Computed values

When the surface reaction cyclo[CH$_2$CH$_2$CHCHCH](ads) → CpH(ads) + H(ads) on CoSi$_2$(111) with Si termination is calculated with harmonic transition-state theory on r2SCAN+rVV10//rev-vdW-DF2 (remark: the same calculation in rev-vdW-DF2 missed its lab check on barriers), the log10(k$_f$/s⁻¹) at 200 °C is 6.5, the log10(k$_f$/s⁻¹) at 300 °C is 7.8, the log10(k$_f$/s⁻¹) at 400 °C is 8.8 and the log₁₀(k_−1/s⁻¹), reverse step, per site with θ = 1 for each reacting adsorbate, T = 300 °C is 7.9.

We ran harmonic transition-state theory on optB88-vdW//rev-vdW-DF2 on the surface step H$_2$O* + Cl* ⟶ HCl* + OH* on Mo$_3$Si(110) terminated by Si (remark: the same calculation in rev-vdW-DF2 missed its lab check on barriers) and found that its log10 of the forward reaction rate per site in s⁻¹ at unit coverages and 200 °C is 8.2, its log10 of the forward reaction rate per site in s⁻¹ at unit coverages and 300 °C is 9.1, its log10 of the forward reaction rate per site in s⁻¹ at unit coverages and 400 °C is 9.8 and its log₁₀(k_−1/s⁻¹), reverse step, per site with θ = 1 for each reacting adsorbate, T = 300 °C is 11.9.

When the reaction CH2CH2OH* → CH2CHOH* + H* on Ni(111) is calculated with harmonic transition-state theory on r2SCAN+rVV10//rev-vdW-DF2 (remark: the same calculation in rev-vdW-DF2 missed its lab check on barriers), the log10(k$_f$/s⁻¹) at 200 °C is 10.6, the log10(k$_f$/s⁻¹) at 300 °C is 11.0, the log10(k$_f$/s⁻¹) at 400 °C is 11.3 and the log₁₀(k_−1/s⁻¹), reverse step, per site with θ = 1 for each reacting adsorbate, T = 300 °C is 7.2.

We ran harmonic transition-state theory on optB88-vdW//rev-vdW-DF2 on the reaction RhCl* + H* → Rh* + HCl* on Si-terminated MnP-type RhSi(011) (axes b < a < c) (remark: the same calculation in rev-vdW-DF2 missed its lab check on barriers) and found that its log10 of the forward reaction rate per site in s⁻¹ at unit coverages and 200 °C is -1.3, its log10 of the forward reaction rate per site in s⁻¹ at unit coverages and 300 °C is 1.4, its log10 of the forward reaction rate per site in s⁻¹ at unit coverages and 400 °C is 3.3 and its log₁₀(k_−1/s⁻¹), reverse step, per site with θ = 1 for each reacting adsorbate, T = 300 °C is 12.3.

When the reaction Ti(N(CH3)2)(NH)* → Ti(N(CH3)2)N* + H* on N/Ti-terminated TiN(100) is calculated with harmonic transition-state theory on rev-vdW-DF2 (remark: this method missed its lab check on barriers; the barrier may be too low, as DFT didn't follow the whole path), the log10(k$_f$/s⁻¹) at 200 °C is 3.1, the log10(k$_f$/s⁻¹) at 300 °C is 4.8, the log10(k$_f$/s⁻¹) at 400 °C is 6.0 and the log₁₀(k_−1/s⁻¹), reverse step, per site with θ = 1 for each reacting adsorbate, T = 300 °C is 12.2.

When the surface reaction CH$_3$C(O)NCH_ads → CH$_3$C(O)NC_ads + H_ads on single-crystal Ru(10-15) is calculated with harmonic transition-state theory on RPBE//rev-vdW-DF2, the log10(k$_f$/s⁻¹) at 200 °C is 9.8, the log10(k$_f$/s⁻¹) at 300 °C is 10.5, the log10(k$_f$/s⁻¹) at 400 °C is 10.9 and the log₁₀(k_−1/s⁻¹), reverse step, per site with θ = 1 for each reacting adsorbate, T = 300 °C is 6.7.

When the dissociation of adsorbed cyclo[CH(SiH$_3$)CHCHCHCH] into adsorbed Cp and SiH$_3$ on the Si-terminated TiSi(210) surface (lattice parameters b < c < a) is calculated with harmonic transition-state theory on RPBE//rev-vdW-DF2, the log10(k$_f$/s⁻¹) at 200 °C is 9.7, the log10(k$_f$/s⁻¹) at 300 °C is 10.4, the log10(k$_f$/s⁻¹) at 400 °C is 10.9, the log₁₀(k_−1/s⁻¹), reverse step, per site with θ = 1 for each reacting adsorbate, T = 300 °C is 5.2 and the log10 γ at 300 °C, γ = reaction probability per gas-surface collision is -5.5.

We ran harmonic transition-state theory on RPBE//rev-vdW-DF2 on CH$_2$C(CH$_2$)NCHC* → CH$_2$C(CH$_2$)N* + CHC* on Si-terminated NiSi$_2$(111) and found that its log10(k$_f$/s⁻¹) at 200 °C is -0.5, its log10(k$_f$/s⁻¹) at 300 °C is 2.1, its log10(k$_f$/s⁻¹) at 400 °C is 3.9 and its log₁₀(k_−1/s⁻¹), reverse step, per site with θ = 1 for each reacting adsorbate, T = 300 °C is 3.8.